Computed values

compound & symmetry & system & method & remark & result \\
\hline
Mg$_5$YPt & Cmcm, no. 63 & point defect Zn$_{\mathrm{Pt}}$, substituted fraction x = 1/6 & HSEsol & - & electronic DOS in a window of about ±0.4 eV centered on the Fermi energy 0.411 states/eV per atom \\
Al$_4$NP$_3$(11-20) slab & R3m, no. 160 & 3.7 Å thick film & HISS & - & calculated lowest direct bandgap 3.444 eV \\
BaAlSnH & P3m1 & - & PBEsol & - & lowest ω$_{opt}$(Γ) (< 0 if imaginary) 101.5 1/cm \\
MnCo$_4$Al$_5$(110) slab & P4/mmm, no. 123 & 8.0 Å thick film & PBEsol & - & workfunction 4.89 eV \\
Rb2PdF2Cl2 & Pmm2 & - & DD-r2SCANH & doubtful & calculated largest energy gap near the Fermi level 6.009 eV \\
Fe2CoNi3 & P-3m1 & (11-20) surface, 6.2 Å film & HSE06 & doubtful: the cells may be in different spin or electronic states, so their differences needn't come from the stated change & workfunction 4.06 eV \\
Ba2Ir3O9 & I23 & H substituting for O (site 2 of 2), 1 in 18 & r2SCAN & - & electronic DOS in a window of about ±0.4 eV centered on the Fermi energy 0.465 states/eV per atom \\
NbMoCr$_4$ & F-43m, no. 216 & point defect Re$_{\mathrm{Mo}}$, substituted fraction x = 1/4 & PET-OMat-S (machine-learned potential) & - & substitution energy -0.15 eV \\